rev-vdW-DF2 gives a freestanding sheet of WMo₂SSe₅ (space group Cm, #8) (1 layer) a hole mass (harmonic mean over directions) of 0.589 m_e.
rev-vdW-DF2 predicts that Sr2HfS4 (space group Pbam) has a hole mass (harmonic mean over directions) of 0.619 m_e.
N12 gives SnZnHg2S4 (space group P-42m) a hole mass (harmonic mean over directions) of 0.732 m_e.
PBEsol+D3(BJ) predicts that Ba₈SiGeBr₈ (space group P1̄, #2) (remark: doubtful) has a hole mass (harmonic mean over directions) of 0.738 m_e.
DFT-r2SCAN predicts that potassium thiogallate (KGaS₂) (space group Pna2₁, #33) has a hole mass (harmonic mean over directions) of 1.091 m_e.
MS-B86bl predicts that Li4AlGa3Se8 (space group I-4m2) (remark: doubtful) has a hole mass (harmonic mean over directions) of 0.737 m_e.
DFT-PBEsol gives FeSeS (space group P2₁/c, #14) (remark: doubtful) a hole mass (harmonic mean over directions) of 1.823 m_e.
rVV10 gives a sheet of Hf3PtS8 (space group P2/m) (1 layer) a hole mass (harmonic mean over directions) of 0.475 m_e.
DFT-r2SCAN gives BeCd₂HgTe₄ (space group I4̄2m, #121) a hole mass (harmonic mean over directions) of 0.215 m_e, a shear modulus (Hill average) of 18.40 GPa, a Young's modulus (Hill average) of 48.51 GPa, an elastic constant C11 of 59.97 GPa, an elastic constant C12 of 36.50 GPa and an elastic constant C13 of 36.73 GPa.
AM05 gives Rb2PdH4 (space group I4/mmm) (remark: doubtful) a hole mass (harmonic mean over directions) of 7.623 m_e.
BLYP gives CsAlTe₂ (space group C2/c, #15) a hole mass (harmonic mean over directions) of 1.062 m_e.
DFT-r2SCAN gives Cs₄MgAsP (space group R3m, #160) a hole mass (harmonic mean over directions) of 1.646 m_e, a shear modulus (Hill average) of 4.88 GPa, a Young's modulus (Hill average) of 12.95 GPa, an energy of mixing from Cs4MgAs2 and Cs4MgP2 in the R-3m structure of 0.635 meV/atom, a Poisson's ratio (Hill average) of 0.326 and a longitudinal speed of sound in a polycrystal of 2.398 km/s.
N12 gives a freestanding sheet of In₂HfSe₃ (space group P2₁/m, #11) (1 layer) a hole mass (harmonic mean over directions) of 0.468 m_e.
r2SCAN+D3(BJ) predicts that In₂TeS (space group R3m, #160) has a hole mass (harmonic mean over directions) of 0.287 m_e.
mTASK gives PdTeO₃ (space group P2₁/m, #11) a hole mass (harmonic mean over directions) of 1.573 m_e.
rev-vdW-DF2 gives TiBrCl (space group Cm) (remark: doubtful: it relaxed to a cell whose proportions differ from the given one's by over 8%) a hole mass (harmonic mean over directions) of 1.071 m_e and an energy of mixing from TiCl2 and TiBr2 in the R3m structure of 6.847 meV/atom.